We ran MACE-MPA-0 (machine-learned potential) on NaTi2BiO6 in R3 and found that its ΔEf is -2.58 eV atom⁻¹.

When In4NSb3 in R3m is calculated with r2SCAN, the ρ is 5.797 g/cm3, the mean nearest-neighbour distance is 2.586 Å, the unit-cell edge length a is 4.375 Å, the c-axis lattice parameter is 43.48 Å and the average distance from the N site to its 4 nearest neighbors is 2.459 Å.

We ran revTPSS on LaZn3Si in P4mm (remark: doubtful: it includes the strain energy of another functional's geometry) and found that its ΔEf is -0.42 eV atom⁻¹.

When Pd2AgZn in P4/mmm is calculated with MACE-MPA-0 (machine-learned potential) (remark: without LO-TO splitting), the highest-frequency Γ mode without LO–TO splitting is 181 cm-1.